Simulation summary

formula	symmetry	system	functional	remark	result
Ba2N2F	C2/c	biaxially strained by -2% in the (001) plane	HSE06	doubtful: a missing or small moment may come from starting with too little spin, or none	calculated VBM–CBM gap 0.0 eV
Ru2NiAl3	P-3m1	external pressure of 5 GPa	HSE12s	-	D(E) averaged from about 0.2 eV below to about 0.2 eV above EF 0.175 states/eV per atom